Simulation summary

Formula; Symmetry; System; Theory; Result
Al6AsP5; Cm; -; PBEsol; "harmonic mean of the directional hole effective masses 0.326 m0; AlP–AlAs mixing energy (F4̄3m endmembers as reference) 2.625 meV/atom"
Ag (112̄0) surface; R3̄m, no. 166; 7.2 Å thick film; r2SCAN; DOS near EF (about ±0.2 eV) 0.230 states/eV per atom